[DFT (r2SCAN)] MoCaSrTe4 (space group No. 67): average volume per atom = 31.7 Å³ per atom
[DFT (r2SCAN)] Ca5CAs2 (space group No. 14) (remark: the magnetic order is undecided): largest atom-resolved magnetic moment = 0.11 μ_B, saturation magnetisation μ_0M_s = 0.00 T
[r2SCAN+D4] MoO2Br2 (space group Cc), no spin: density ρ = 4.21 g/cm³
[DFT (r2SCAN)] MnLiSe2 (space group No. 141): largest atom-resolved magnetic moment = 3.95 μ_B, saturation magnetisation μ_0M_s = 0.61 T, spin polarization ratio at the Fermi energy (absolute value) = 100 %, energy of the lowest non-ferromagnetic order relative to the ferromagnetic state = 24.4 meV per magnetic atom
[DFT (r2SCAN)] Bi4Ni3Hf3 (space group No. 220): average volume per atom = 19.9 Å³ per atom
[rev-vdW-DF2] Nb4CdCuBr4F24 (space group No. 2) (remark: the magnetic order is undecided): largest atom-resolved magnetic moment = 0.60 μ_B, saturation magnetisation μ_0M_s = 0.02 T, energy of the lowest non-ferromagnetic order relative to the ferromagnetic state = -1 meV per magnetic atom
[an optimally tuned hybrid (PBE-based, with a spin-orbit correction)] Zr2Ba3S7 (space group No. 136): calculated Eg,dir − Eg,fund (OT hybrid functional) = 0.07 eV
[DFT (r2SCAN)] La2NbAg (space group P21/c): density ρ = 7.16 g/cm³, formation energy with respect to competing phases = 47 meV atom⁻¹, E_coh = 4.38 eV atom⁻¹, electronic density of states at the Fermi level N(EF) = 1.00 per eV per atom
[r2SCAN+rVV10] MnCoSe3 (space group No. 12): formation energy per atom = -0.52 eV atom⁻¹
[DFT (r2SCAN)] PtCoMn2 (space group No. 123): largest atom-resolved magnetic moment = 3.61 μ_B, saturation magnetisation μ_0M_s = 1.97 T, spin polarization ratio at the Fermi energy (absolute value) = 39 %, energy of the lowest non-ferromagnetic order relative to the ferromagnetic state = 94 meV per magnetic atom
[derived from DFT (r2SCAN)] Al3Mg3N5 (space group No. 10): r2SCAN mean-field band gap underlying one-shot GW = 2.72 eV
[DFT (r2SCAN)] RhPS (space group No. 29): formation energy per atom = -0.87 eV atom⁻¹
[DFT (r2SCAN)] RuSi2O6 (space group No. 4): average volume per atom = 12.6 Å³ per atom
[hybrid DFT (HSE06)] Zr10O14N2Se3 (space group I-4m2): calculated band gap = 0.39 eV
[DFT-LDA] Be3Pd2Fe (space group No. 123): density ρ = 8.27 g/cm³, formation energy with respect to competing phases = 32 meV atom⁻¹, electronic density of states at the Fermi level N(EF) = 0.42 per eV per atom
[DFT (r2SCAN)] Mg2Ag2SiO5 (space group No. 5): calculated band gap = 1.12 eV